Simulation summary

BaZr2Bi2 (space group I4/mmm) | r2SCAN+rVV10 | G-modulus: 25.0 GPa | Young's modulus of elasticity: 64.3 GPa | Poisson ratio (ν): 0.29 | crystallographic density D_x: 7.85 g/cm3 | K: 49.7 GPa | universal anisotropy index A^U: 0.32
Se2SnTe3Y6 (space group C2/m) | r2SCAN+rVV10 | product of resistivity and electron mean free path along the least favourable axis: 31.3 ×10⁻¹⁶ Ω m²